{"formula": "S2Se4Sn2Ta", "sg": "#156", "case": "Vac_Se^{×} defect (site 2 of 4), 36-atom cell, from the pure elements", "xc": "SevenNet-l3i5 (machine-learned potential)", "remark": "doubtful: it includes the strain energy of another functional's geometry", "E_form [eV]": 0.94}
{"formula": "YTaAl", "sg": "P4/nmm", "case": "neutral Ta-on-Al antisite, 24-atom cell, from the pure elements", "xc": "DFT (PBEsol)", "E_form [eV]": 1.84}
{"formula": "Ba4Bi2O", "sg": "#11", "case": "Vac_Bi^{×} defect (8-fold site), 28-atom cell, from the pure elements", "xc": "MACE-MPA-0 (machine-learned potential)", "E_form [eV]": 2.56}
{"formula": "Co4RhTi", "sg": "#216", "case": "Vac_Co^{×} defect, 24-atom cell, from the pure elements", "xc": "AM05", "remark": "doubtful: it includes the strain energy of another functional's geometry", "E_form [eV]": 1.41}
{"formula": "ordered Ga0.875Al0.125P", "sg": "#8", "case": "Li_i^{×} defect, 32-atom cell, from the pure elements", "xc": "HSE06 hybrid DFT", "remark": "doubtful: it includes the strain energy of another functional's geometry", "E_form [eV]": 0.69}
{"formula": "NbPt8", "sg": "#139", "case": "Vac_Pt^{×} defect (next to 1 Nb and 11 Pt), 27-atom cell, Pt-rich", "xc": "DFT (PBEsol)", "E_form [eV]": 1.70}
{"formula": "ScGa3Al2N6", "sg": "P-4m2", "case": "neutral Ga-on-Al antisite, 48-atom cell, from the pure elements", "xc": "DFT-LDA", "remark": "doubtful: it includes the strain energy of another functional's geometry", "E_form [eV]": 1.85}
{"formula": "ordered In0.375Ga0.625Se", "sg": "#156", "case": "Vac_Ga^{×} defect (site 3 of 5), 64-atom cell, from the pure elements", "xc": "SCAN+rVV10", "remark": "doubtful: it includes the strain energy of another functional's geometry", "E_form [eV]": 2.37}